- gaseous Co(tBu-dad)2, tBu-dad: 1,4-di-tert-butyl-1,4-diazabutadiene: ωB97M(2)//PBE0-D3(BJ) energy of the broken-symmetry quartet relative to the doublet 38.9 kJ/mol